[PET-OMat-S (machine-learned potential)] bcc vanadium metal (11-20) surface, 10.7 Å film: surface energy per unit area = 2.38 J m-2; vs experiment: V (bcc, Im-3m): mean surface energy = 2.5 J/m²
[r²SCAN] calcium palladium indium germanide Ca3PdIn3Ge2 in P-62m, (10-10) surface plane, 18.9 Å film: surface energy per unit area = 0.95 J m-2
[PET-OMat-S (machine-learned potential)] Ni3Si in Pm-3m, (311) surface, 7.3 Å film: surface energy per unit area = 2.30 J m-2
[r²SCAN] chromium arsenide Cr2As in P4/nmm, (001) surface plane, 18.7 Å film: surface energy per unit area = 1.00 J m-2
[PET-OMAD-S (machine-learned potential)] Ta-W-Mo compound Ta3W2Mo3 in Immm, (010) surface plane, 11.2 Å film: surface energy per unit area = 3.11 J m-2
[HSE06] La2AsSe (001) surface in I4_1/amd, 12.1 Å film (remark: doubtful: it includes the strain energy of another functional's geometry): surface energy per unit area = 0.59 J m-2
[PBEsol] Ca-Pt-Al compound CaPtAl in Pnma, (100) surface plane, 7.1 Å film: surface energy per unit area = 1.34 J m-2
[PBEsol] VPd2Au2 in I4/mmm, (110) surface, 7.8 Å film: surface energy per unit area = 1.71 J m-2